Computed values

With OFR2, we obtain for rhombohedral Pt3NiS8 (R-3m) (biaxially strained by +1.6% in the (10-10) plane) a calculated energy gap of 0.36 eV.

Calculations on Hf4Si2GeZn (P-6m2) with HISS yield a calculated energy gap of 0.00 eV.